Simulation summary

Within LAK on r2SCAN geometries, an O atom (bonded to 4 In; 3.66 Å from the defect) at an O vacancy holding one H (charge +1; as H on metal; the missing O was bonded to 3 In; nearest metals In at 2.3 Å, In at 2.7 Å, In at 2.8 Å, In at 2.8 Å and In at 3.6 Å) in amorphous form of In₂O₃ (remark: such values missed their lab check; a learned potential made the glass) is found to have a ¹⁷O quadrupole coupling C_Q (eQV_zz/h) of 1.36 MHz. An O atom (bonded to 1 In, 1 Ga and 1 Zn at 1.82 to 2.10 Å) in underdense amorphous InGaZnO₄ of density 5.53 g/cm³ (undefected host, quenched structure no. 6) was studied in r2SCAN (remark: such values missed their lab check; a learned potential made the glass), where its ¹⁷O quadrupole coupling C_Q (eQV_zz/h) equals 5.26 MHz and its asymmetry parameter η of the electric field gradient tensor equals 0.80. Within HSE06 on r2SCAN geometries, an O atom (bonded to 3 Ga at 1.90 to 1.98 Å) in amorphous GaZnO_x (Ga/Zn = 5/1) (undefected host, quenched structure no. 2) (remark: such values missed their lab check; a learned potential made the glass) is found to have a ¹⁷O quadrupole coupling C_Q (eQV_zz/h) of 5.95 MHz. Within HSE06 on r2SCAN geometries, an O atom (bonded to 2 Ga and 1 Zn; 2.56 Å from the defect) at an O vacancy holding two H (charge 0; as two H on metals; the missing O was bonded to 1 In and 2 Ga; nearest metals Ga at 2.1 Å, Ga at 2.4 Å, In at 2.5 Å, Ga at 2.9 Å and Ga at 3.3 Å) in non-crystalline In–Ga–Zn oxide with [In]:[Ga]:[Zn] = 1:4:1 (remark: such values missed their lab check; a learned potential made the glass) is found to have a ¹⁷O quadrupole coupling C_Q (eQV_zz/h) of 4.65 MHz. An O atom (bonded to 2 Ga and 1 Zn; 3.80 Å from the defect) at interstitial H (charge -1; as H on metal; nearest metals Zn at 1.9 Å, In at 1.9 Å, Ga at 2.6 Å, In at 2.8 Å and Zn at 2.8 Å) in non-crystalline In–Ga–Zn oxide with [In]:[Ga]:[Zn] = 1:3:2 was studied in HSE06 on r2SCAN geometries (remark: such values missed their lab check; a learned potential made the glass; usually not the lowest form at this charge; includes a lasting rearrangement of the glass), where its ¹⁷O quadrupole coupling C_Q (eQV_zz/h) equals 4.39 MHz. Within HSE06 on r2SCAN geometries, an O atom (bonded to 1 In and 3 Zn; 3.77 Å from the defect) at interstitial H (charge -1; as a hydroxyl; nearest metals Zn at 2.5 Å, Zn at 2.6 Å, In at 2.7 Å, In at 2.9 Å and Zn at 2.9 Å) in amorphous In-Ga-Zn oxide (In:Ga:Zn = 2:1:3) (remark: such values missed their lab check; a learned potential made the glass; it may ionize in a larger cell; metals trap two of the electrons, and in HSE06 such forms are almost never as stable as charge +1) is found to have a ¹⁷O quadrupole coupling C_Q (eQV_zz/h) of 2.38 MHz. Within LAK on r2SCAN geometries, an O atom (bonded to 1 In, 1 Ga and 1 Zn; 3.04 Å from the defect) at an O vacancy holding one H (charge +1; as H on metal; the missing O was bonded to 2 In and 2 Zn; nearest metals Zn at 1.8 Å, In at 2.2 Å, Zn at 2.6 Å, In at 3.1 Å and Ga at 3.1 Å) in non-crystalline In–Ga–Zn oxide with [In]:[Ga]:[Zn] = 3:1:1 (remark: such values missed their lab check; a learned potential made the glass) is found to have a ¹⁷O quadrupole coupling C_Q (eQV_zz/h) of 4.69 MHz. Within LAK on r2SCAN geometries, an O atom (bonded to 3 Zn; to 1 In and 3 Zn without the defect; 2.39 Å from the defect) at interstitial H (charge -1; as a hydroxyl; nearest metals In at 2.4 Å, Zn at 2.5 Å, In at 2.6 Å, Zn at 2.6 Å and Ga at 3.5 Å) in non-crystalline In–Ga–Zn oxide with [In]:[Ga]:[Zn] = 1:1:4 (remark: such values missed their lab check; a learned potential made the glass; it may ionize in a larger cell; metals trap two of the electrons, and in HSE06 such forms are almost never as stable as charge +1; the sign means little, as η is near 1) is found to have a ¹⁷O quadrupole coupling C_Q (eQV_zz/h) of 2.24 MHz. Within HSE06 on r2SCAN geometries, an O atom (bonded to 2 In and 1 Ga; 3.70 Å from the defect) at an O vacancy (charge 0; the missing O was bonded to 3 In; nearest metals In at 1.9 Å, In at 2.0 Å, In at 2.3 Å, In at 3.5 Å and In at 3.8 Å) in amorphous In-Ga-Zn oxide (In:Ga:Zn = 10:1:1) (remark: such values missed their lab check; a learned potential made the glass; it may ionize in a larger cell) is found to have a ¹⁷O quadrupole coupling C_Q (eQV_zz/h) of 5.66 MHz. An O atom (bonded to 3 In and 1 Ga; to 2 In and 1 Ga without the defect; 2.58 Å from the defect) at interstitial H (charge -1; as H on metal; nearest metals In at 1.8 Å, In at 2.6 Å, In at 3.2 Å, In at 3.4 Å and Ga at 3.4 Å) in non-crystalline In–Ga–Zn oxide with [In]:[Ga]:[Zn] = 1:2:1 was studied in r2SCAN (remark: such values missed their lab check; a learned potential made the glass; usually not the lowest form at this charge), where its ¹⁷O quadrupole coupling C_Q (eQV_zz/h) equals 2.73 MHz and its asymmetry parameter η of the electric field gradient tensor equals 0.63. An O atom (bonded to 2 In, 1 Ga and 1 Zn; 3.49 Å from the defect) at interstitial H (charge +1; as a hydroxyl; nearest metals In at 2.3 Å, Ga at 2.6 Å, In at 2.6 Å, In at 2.7 Å and Ga at 2.9 Å) in non-crystalline In–Ga–Zn oxide with [In]:[Ga]:[Zn] = 2:2:1 was studied in LAK on r2SCAN geometries (remark: such values missed their lab check; a learned potential made the glass; the sign means little, as η is near 1), where its ¹⁷O quadrupole coupling C_Q (eQV_zz/h) equals 1.81 MHz. Within r2SCAN, an O atom (bonded to 4 Zn; 3.62 Å from the defect) at an O vacancy (charge +2; the missing O was bonded to 1 Ga and 3 Zn; nearest metals Zn at 1.9 Å, Zn at 2.4 Å, Ga at 2.8 Å, Zn at 3.0 Å and Zn at 3.1 Å) in amorphous In-Ga-Zn oxide (In:Ga:Zn = 1:3:6) (remark: such values missed their lab check; a learned potential made the glass) is found to have a ¹⁷O quadrupole coupling C_Q (eQV_zz/h) of 2.24 MHz and an asymmetry parameter η of the electric field gradient tensor of 0.78. Within HSE06 on r2SCAN geometries, an O atom (of a hydroxyl; neighbours In at 2.09 Å (which has 5 O), In at 2.15 Å (6 O); H at 0.977 Å; 0.98 Å from the defect) at an O vacancy holding two H (charge +2; as one H on metal and a hydroxyl; the missing O was bonded to 1 In and 2 Ga; nearest metals Ga at 1.8 Å, In at 2.1 Å, Ga at 2.2 Å, In at 3.3 Å and Ga at 3.6 Å) in amorphous InGaO_x (In/Ga = 1/2) (remark: such values missed their lab check; a learned potential made the glass; the structure isn't a minimum in HSE06; the sign means little, as η is near 1) is found to have a ¹⁷O quadrupole coupling C_Q (eQV_zz/h) of 6.43 MHz and an asymmetry parameter η of the electric field gradient tensor of 0.73. An O atom (bonded to 3 In at 2.07 to 2.17 Å) in non-crystalline In–Ga–Zn oxide with [In]:[Ga]:[Zn] = 2:1:1 (undefected host, quenched structure no. 2) was studied in LAK on r2SCAN geometries (remark: such values missed their lab check; a learned potential made the glass), where its ¹⁷O quadrupole coupling C_Q (eQV_zz/h) equals 3.69 MHz. An O atom (bonded to 2 In and 1 Zn; to 2 In, 1 Ga and 1 Zn without the defect; 2.34 Å from the defect) at an O vacancy holding one H (charge -1; as H on metal; the missing O was bonded to 3 In and 1 Zn; nearest metals Zn at 1.7 Å, In at 2.1 Å, In at 2.4 Å, In at 2.5 Å and In at 3.5 Å) in non-crystalline In–Ga–Zn oxide with [In]:[Ga]:[Zn] = 3:1:2 was studied in r2SCAN (remark: such values missed their lab check; a learned potential made the glass; it may ionize in a larger cell; metals trap two of the electrons, and in HSE06 such forms are almost never as stable as charge +1), where its ¹⁷O quadrupole coupling C_Q (eQV_zz/h) equals -2.50 MHz and its asymmetry parameter η of the electric field gradient tensor equals 0.89. Within LAK on r2SCAN geometries, an O atom (bonded to 2 Ga and 1 Zn; 2.41 Å from the defect) at interstitial H (charge -1; as H on metal; nearest metals Zn at 1.6 Å, Zn at 1.7 Å, Ga at 2.8 Å, Zn at 3.3 Å and Ga at 3.3 Å) in non-crystalline In–Ga–Zn oxide with [In]:[Ga]:[Zn] = 2:1:2 (remark: such values missed their lab check; a learned potential made the glass; usually not the lowest form at this charge; the sign means little, as η is near 1) is found to have a ¹⁷O quadrupole coupling C_Q (eQV_zz/h) of -4.45 MHz.